Calculated properties

r2SCAN+D3(BJ)-ATM run on BiAlCsH (P3m1) (remark: doubtful) finished: static permittivity = 10.9